Calculated properties

Formula	Space group	Case	Method	Remark	Result
baddeleyite (zirconium(IV) oxide)	-	interstitial Zr (Zr_i), charge +1, spin 1/2, about C1 symmetry, nucleus: Zr with 7 O at 2.13 to 2.29 Å and 1 Zr at 2.76 Å, 2.76 Å from the atom with the most spin	DD-PBE0 on HSE06 geometries	not checked against measurements	⁹¹Zr nuclear quadrupole coupling constant (NQCC) 25.8 MHz
HfZrO4	Pc	Ga on Hf's site, polar orthorhombic phase, Hf and Zr in alternate (001) planes, charge -2, spin 1/2, about C1 symmetry, nucleus: Zr with 7 O at 2.01 to 2.29 Å, 3.46 Å from the atom with the most spin	PBEsol on HSE06 geometries	this charge is never the stable one	⁹¹Zr nuclear quadrupole coupling constant (NQCC) -24.0 MHz; integrated spin magnetization in the atom's Voronoi volume 0.008 electrons